DFT results

With optB88-vdW//rev-vdW-DF2, we obtain for the elementary step HCHO(ad) → HCO(ad) + H(ad) on acac-modified Rh(111) (ligand density 1.9 nm⁻²) (1.57 nm² cell, acac: acetylacetonate) (remark: not checked against measurements) a reaction energy (each species adsorbed separately) of -0.29 eV.